Calculated properties

Formula & Space group & System & Theory & Remark & IP [eV] \\
\hline
magnesium fluorotitanate & R-3, no. 148 & (01-12) face, F termination above 2 F, from the bulk band edges & r2SCAN meta-GGA & - & 10.57 \\
DyPS4 & I41/acd & (213) surface, ending in S (out of PS) over 2 S, S, 2 S, 2 Dy, P (out of PS) and P3S3, from the bulk band edges & HSE06 hybrid DFT & 4f levels left out & 7.15 \\
silver zinc iodide & Pmn2$_{1}$, no. 31 & (010) face, Ag$_{2}$I$_{2}$ termination above Zn, from the bulk band edges & r2SCAN+rVV10 & - & 6.25 \\
lanthanum fluoroselenide & P6$_{3}$/mmc, no. 194 & (10-11) face, a half-occupied layer of Se termination above F, from the bulk band edges & HSE06 hybrid DFT & - & 6.42 \\
MgP$_{2}$ (magnesium phosphide) & P4$_{3}$2$_{1}$2, no. 96 & (100) face, 2 P termination above Mg, from the bulk band edges & HSE06 hybrid DFT & - & 5.79 \\
La3GaOS5 & Pnma & (001) surface, ending in S over GaS, from the bulk band edges & HSE06 hybrid DFT & - & 6.70 \\
La$_{2}$Mn$_{2}$O$_{3}$Se$_{2}$ & I4/mmm, no. 139 & (103) face, MnO termination above Se, from the bulk band edges & HSE06 hybrid DFT & - & 4.55 \\
EuCuTeF & P4/nmm, no. 129 & (100) face, EuCuTeF termination above EuCuTeF, from the bulk band edges & r2SCAN meta-GGA & - & 2.78 \\
AgZn$_{2}$AlSe$_{4}$ (silver zinc aluminum selenide) & I-42m, no. 121 & (001) face, a half-occupied layer of Zn termination above 2 Se, from the bulk band edges & HSE06 hybrid DFT & - & 6.04 \\
Y$_{2}$CoF$_{8}$ (yttrium cobalt fluoride) & C2/m, no. 12 & (001) face, F termination above 2 F, from the bulk band edges & r2SCAN+U & - & 7.02 \\
AgZrO(AsO$_{4}$) & C2/c, no. 15 & (110) face, Ag (out of AgAs) termination above O, As (out of AgAs) and O, from the bulk band edges & HSE06 hybrid DFT & - & 7.29 \\
AgHfO(PO$_{4}$) & C2/c, no. 15 & (110) face, Ag (out of AgP) termination above O, P (out of AgP) and O, from the bulk band edges & HSE06 hybrid DFT & - & 7.16 \\